DFT results

formula, symmetry, system, method, remark, result
monoclinic BaYF5, "C2/c, No. 15", "Y-site Cd (CdY), substituted fraction x = 1/4", PBE0, -, calculated widest gap in the density of states around E_F 5.201 eV; calculated E_gap (HOMO-LUMO) 3.767 eV; total spin magnetic moment of the cell 1 μB; largest atomic spin magnetic moment 0.498 μB
monoclinic CaMoSiO5, "C2/c, No. 15", "Si-site Bi (BiSi), substituted fraction x = 1/4", r2SCAN+D3(BJ)-ATM, doubtful: it includes the strain energy of another functional's geometry, ΔE_sub 7.1 eV
hexagonal TaIrRh, "P6_3/mmc, No. 194", -, PET-OMAD-S (machine-learned potential), -, formation energy from the elements -0.6 eV atom⁻¹
tetragonal KTaN2, "I-42d, No. 122", "N-site O (ON), substituted fraction x = 1/16", BEEF-vdW, doubtful: it includes the strain energy of another functional's geometry, ΔE_sub -1.3 eV
tetragonal RuNi8, "I4/mmm, No. 139", "(110) slab, film thickness 10.5 Å", DFT-HSE06, doubtful: it includes the strain energy of another functional's geometry, E_surf 1.7 J/m2
trigonal HfNbSnS6, "P312, No. 149", "2D form, 2 monolayers", r2SCAN+rVV10, -, E_vac − E_F 5.8 eV
La5In3, I4/mcm, -, DFT-HSE06, -, DOS near E_F (about ±0.4 eV) 0.787 states/eV per atom
rhombohedral Sc3TiFe8, "R3m, No. 160", "neutral Fe-site vacancy (VFe) (site 4 of 4), 36-atom host supercell", DFT-r2SCAN, doubtful, DOS near E_F (about ±0.4 eV) 0.568 states/eV per atom; spin polarization P close to the Fermi level -32.59 %; total spin magnetic moment of the cell 39.41 μB; largest atomic spin magnetic moment 2.648 μB